TaFeP in Pnma, (210) surface | RPBE | ΔE$_{ads}$ of undissociated N$_{2}$ at the RPBE level: -0.49 eV
In$_{3}$Ag$_{2}$PdY$_{3}$(11-21) slab in P-6, #174 | RPBE | ΔE$_{ads}$ of undissociated N$_{2}$ at the RPBE level: -0.24 eV